DFT results

PbTiO$_{3}$/KTa$_{0.5}$Sb$_{0.5}$O$_{3}$ heterojunction (substrate: PbTiO$_{3}$(001)) / a dielectric-dependent hybrid with spin–orbit coupling (remark: this method failed a lab check: barrier for electrons) / electron barrier from the first layer into the second: 1.245 eV
GaAs0.875Sb0.125/GaAs0.75Sb0.25 on GaAs(001) / HSE06 with spin–orbit coupling / electron barrier from the first layer into the second: 0.055 eV / hole barrier from the first layer into the second: -0.170 eV / calculated first layer's gap: 1.057 eV / calculated second layer's gap: 0.941 eV
AlP/Al$_{0.75}$Ga$_{0.25}$P heterojunction (substrate: Al$_{0.75}$Ga$_{0.25}$P(001)) / HSE06 with spin–orbit coupling / electron barrier from the first layer into the second: 0.145 eV / hole barrier from the first layer into the second: -0.142 eV / calculated first layer's gap: 2.239 eV / calculated second layer's gap: 2.242 eV
K$_{0.5}$Ag$_{0.5}$TaO$_{3}$/BiScO$_{3}$ heterojunction (substrate: GdScO$_{3}$(001)) / a dielectric-dependent hybrid with spin–orbit coupling (remark: this method failed a lab check: barrier for electrons) / electron barrier from the first layer into the second: 0.470 eV
Zn0.75Cd0.25Te/Hg0.4375Cd0.5625S0.625Se0.375 on Hg0.6875Cd0.3125Se(001) / HSE06 with spin–orbit coupling / electron barrier from the first layer into the second: -1.470 eV / hole barrier from the first layer into the second: 0.603 eV / calculated first layer's gap: 1.724 eV / calculated second layer's gap: 0.857 eV
In$_{0.25}$Ga$_{0.75}$Sb/In$_{0.1875}$Al$_{0.8125}$Sb heterojunction (substrate: In$_{0.1875}$Al$_{0.8125}$Sb(001)) / HSE06 with spin–orbit coupling / electron barrier from the first layer into the second: 0.799 eV / hole barrier from the first layer into the second: 0.399 eV / calculated first layer's gap: 0.284 eV / calculated second layer's gap: 1.482 eV
β-Al$_{0.75}$Ga$_{1.25}$O$_{3}$/β-Ga$_{2}$O$_{3}$ heterojunction (substrate: β-Al$_{0.5}$Ga$_{1.5}$O$_{3}$($\bar{2}$01)) / a dielectric-dependent hybrid with spin–orbit coupling / electron barrier from the first layer into the second: -0.592 eV / calculated first layer's gap: 5.886 eV / calculated second layer's gap: 5.163 eV
InAs$_{0.0625}$P$_{0.9375}$/In$_{0.75}$Ga$_{0.25}$As heterojunction (substrate: In$_{0.75}$Ga$_{0.25}$As(001)) / HSE06 with spin–orbit coupling / electron barrier from the first layer into the second: -0.413 eV / hole barrier from the first layer into the second: -0.330 eV / calculated first layer's gap: 1.166 eV / calculated second layer's gap: 0.423 eV